r2SCAN+SOC predicts that electrons in Cu3PO4 [P-3m1] (remark: The undoped crystal's own electrons and holes change the coefficient by 10 μV/K or more up to 10¹⁸ per cm³ at 600 K and up to 10¹⁹ at 900 K, and the second set's often at heavier doping and lower temperature too. Those values hang on the gap, and on giving electrons and holes the same relaxation time. r2SCAN usually makes a gap too narrow. HSE06 gives these bands a gap of 1.96 eV) has a Seebeck coefficient at 900 K (doping 1e+18 per cm³) of -354 μV/K, a Seebeck coefficient at 900 K (doping 1e+19 per cm³) of -381 μV/K, a Seebeck coefficient at 900 K (doping 1e+20 per cm³) of -272 μV/K and a Seebeck coefficient at 900 K (doping 1e+21 per cm³) of -91 μV/K.
r2SCAN and HSE06 predicts that VSrHO$_{2}$ [P4/mmm] has a static dielectric constant of 20.8.
r2SCAN+U predicts that CrCaP$_{2}$O$_{7}$ [P$\bar{1}$] has a percent change of axes for 1 percent of volume (a) of 0.01, a percent change of axes for 1 percent of volume (b) of 0.24 and a percent change of axes for 1 percent of volume (c) of 0.71.
HSE06+SOC predicts that holes in CuAlGeSe4 [I-4] has a highest power factor over relaxation time (with a coefficient of at least 100 microvolt per K, 300 K) of 18 ×10¹⁰ W/(m K² s).
r2SCAN predicts that BaCaCuO3 [C2/m] (at 600 K) has a cubic forces at classical thermal displacements percent of harmonic of 25, a four phonon percent of heat carrying phonons scattering of 10 and a tunnelling percent of conductivity of 21.
r2SCAN predicts that ScRbS$_{2}$ [R$\bar{3}$m] (calculated at 300 K) has a frequency below which heat is carried in 100 nm grains (50%) of 90 cm-1 and a frequency below which heat is carried in 100 nm grains (90%) of 245 cm-1.
r2SCAN gives ScCuSe$_{2}$ [C2/m] a nearest neighbours (Cu–Se) of 2.42 Å and a nearest neighbours (Sc–Se) of 2.68 Å.
r2SCAN+SOC gives conduction-band electrons in ZnHg$_{2}$Te$_{3}$ [Cc] (remark: The undoped crystal's own electrons and holes change the coefficient by 10 μV/K or more up to 10¹⁸ per cm³ at 600 K and up to 10¹⁹ at 900 K, and the second set's often at heavier doping and lower temperature too. Those values hang on the gap, and on giving electrons and holes the same relaxation time. r2SCAN usually makes a gap too narrow. HSE06 gives these bands a gap of 0.38 eV) a highest power factor over relaxation time (300 K) of 0.49 ×10¹⁰ W/(m K² s), a highest power factor over relaxation time (600 K) of 1.7 ×10¹⁰ W/(m K² s) and a highest power factor over relaxation time (900 K) of 3.8 ×10¹⁰ W/(m K² s).
HSE06+SOC predicts that conduction-band electrons in BaAsF [Cmcm] has a Seebeck coefficient at 300 K (doping 1e+18 per cm³) of -1 μV/K, a Seebeck coefficient at 300 K (doping 1e+19 per cm³) of -2 μV/K, a Seebeck coefficient at 300 K (doping 1e+20 per cm³) of -6 μV/K and a Seebeck coefficient at 300 K (doping 1e+21 per cm³) of -1 μV/K.
HSE06+SOC gives electrons in HgZnS2 [I-42d] a Seebeck coefficient at 600 K (doping 1e+18 per cm³) of -340 μV/K, a Seebeck coefficient at 600 K (doping 1e+19 per cm³) of -160 μV/K and a Seebeck coefficient at 600 K (doping 1e+20 per cm³) of -50 μV/K.
r2SCAN+SOC gives free holes in Al$_{2}$InN$_{3}$ [Cmc2$_{1}$] a highest power factor over relaxation time (300 K) of 32 ×10¹⁰ W/(m K² s), a highest power factor over relaxation time (600 K) of 61 ×10¹⁰ W/(m K² s) and a highest power factor over relaxation time (900 K) of 73 ×10¹⁰ W/(m K² s).
r2SCAN gives ThRb$_{2}$F$_{6}$ [P$\bar{6}$2m] a vibrational free energy (50 K) of 37 meV/atom, a vibrational free energy (100 K) of 34 meV/atom, a vibrational free energy (200 K) of 16 meV/atom, a vibrational free energy (298 K) of -11 meV/atom, a vibrational free energy (600 K) of -137 meV/atom and a vibrational free energy (1000 K) of -363 meV/atom.
r2SCAN+rVV10 predicts that AlCs$_{3}$Te$_{3}$ [P2$_{1}$/c] has a mean phonon frequency (Cs) of 51 cm-1, a mean phonon frequency (Al) of 274 cm-1 and a mean phonon frequency (Te) of 82 cm-1.
r2SCAN+rVV10 predicts that InCdPS [R3m] has a rms displacement at 298 K (Cd, c) of 0.118 Å, a rms displacement at 298 K (Cd, perpendicular to c) of 0.133 Å, a rms displacement at 298 K (In, c) of 0.111 Å, a rms displacement at 298 K (In, perpendicular to c) of 0.108 Å, a rms displacement at 298 K (P, c) of 0.107 Å and a rms displacement at 298 K (P, perpendicular to c) of 0.102 Å.
r2SCAN gives magnesium silicofluoride (MgSiF$_{6}$) [R$\bar{3}$] (calculated at 600 K) a lattice thermal conductivity (a) of 3.0 W/(m K), a lattice thermal conductivity (b) of 3.0 W/(m K) and a lattice thermal conductivity (c) of 3.9 W/(m K).
r2SCAN gives BeZnS$_{2}$ [Pmc2$_{1}$] a strongest Raman line of 322 cm-1, a strongest Raman line percent of area of 30, a strongest Raman line efficiency of 78 ×10⁻⁹ per cm per sr, a total Raman efficiency of 260 ×10⁻⁹ per cm per sr and a mean electronic permittivity of 5.20.